First-principles data

BaSr2Ca4 (P3m1), (11-20) surface, 8.0 Å film by DFT-PBEsol (remark: doubtful) -> density of states within about 0.2 eV of the Fermi level 1.454 states/eV per atom